Mg$_{2}$CdHgZn$_{4}$Te$_{8}$ (Amm2, orthorhombic) by HSE06 → computed band gap 1.9 eV
2H-TaS2 (P63/mmc), Cl substituting for S, 1 in 16 by r2SCAN+rVV10 (remark: doubtful: the cells may differ in a second way, such as a distortion that only some of them made, so their differences needn't come from the stated change) → substitution energy -0.8 eV
Li$_{2}$TlAsS$_{4}$ (I$\bar{4}$2m, tetragonal) by SCAN0 → computed band gap 3.4 eV
Ti-Mo-Pd compound Ti$_{2}$MoPd (P4/mmm, tetragonal), $\mathrm{Mn_{Mo}}$ center, sublattice concentration 1/8 by PBEsol → density of states within about 0.4 eV of the Fermi level 0.733 states/eV per atom
CsKS (cesium potassium sulfide) (P4/nmm, tetragonal), (100) slab, 10.1 Å slab by HSE06 → mean distance to the nearest neighbour 3.166 Å, distance between the film's outermost nuclei 8.112 Å, shortest distance between two atoms 3.038 Å
BaSrPd2Zn2 (P-3m1), In substituting for Zn, 1 in 8 by r2SCAN → lattice constant a 4.466 Å, lattice constant c 8.947 Å, mean distance from the doped site to its 3 nearest neighbours 2.691 Å, change in volume per atom 1.833 %
Pd5Ag2 (C2/c), (001) surface, 10.7 Å film by rev-vdW-DF2 → work function 5.0 eV
PtV$_{2}$S$_{6}$ (platinum vanadium sulfide) (C2/m, monoclinic) by HSE06+D3(BJ) (remark: doubtful: it includes the strain energy of another functional's geometry) → formation energy -0.8 eV/atom